Calculated properties

## TiSiC<sub>2</sub> (space group R3m, #160)
PET-OMat-S (machine-learned potential) results
volume: 11.9 Å³/atom

## hexagonal hafnium diboride, (0001) in-plane biaxial strain of +1.6%
PW91 results
lowest ω<sub>opt</sub>(Γ) (< 0 if imaginary): 425.8 cm^-1

## BaSrZrNbO<sub>6</sub> (space group P4mm, #99), (100) in-plane biaxial strain of -1.2%
PET-OMAD-S (machine-learned potential) results
volume: 13.6 Å³/atom

## Cd<sub>7</sub>Sn (space group P4/mmm, #123)
MACE-MPA-0 (machine-learned potential) results
lowest ω<sub>opt</sub>(Γ) (< 0 if imaginary): 15.82 cm^-1

## Zr<sub>2</sub>CrSi<sub>6</sub> (space group C222, #21)
PET-OMat-S (machine-learned potential) results
bulk modulus: 131 GPa

## TiWSi<sub>4</sub> (space group Amm2, #38), (001) in-plane biaxial strain of -3.6%
r2SCAN meta-GGA results
density of states within about 0.2 eV of the Fermi energy: 0.512 states/eV per atom
E<sub>strained</sub> − E<sub>unstrained</sub>: 24.86 meV/atom
average in-plane normal stress (+ tensile, − compressive): -6.766 GPa

## BaHg2SnSe4 (space group I222)
r2SCAN meta-GGA results
computed smallest valence-to-conduction band gap at the same k-point: 0.343 eV

## CoAgSn<sub>8</sub> (space group C222, #21)
MACE-MPA-0 (machine-learned potential) results
lowest ω<sub>opt</sub>(Γ) (< 0 if imaginary): 36.57 cm^-1